Calculated properties

According to DFT (r2SCAN), phenakite-type beryllium phosphorus nitride has a shear modulus G of 149 GPa, a Young's modulus E of 370 GPa, a Poisson's ratio of 0.24, a D$_{calc}$ of 3.25 g cm⁻³, a bulk modulus of 238 GPa and a universal anisotropy of 0.26.